DFT results

the aqueous cleavage of the Si-O bond of Si(CH3)2-O in the ring Si(CH3)2O(SiH2O) (a cluster model of a low-k organosilicate) by OH⁻, 3 further explicit waters, etchant at 1 mol/L, direct path with no adduct / PBE0-D3(BJ)/SMD//B3LYP-D4 (remark: this method missed its lab check; the change with temperature is unreliable) / per-bond log10 TST rate (rate in s⁻¹) for 1 M etchant at T = 80 °C: 5.5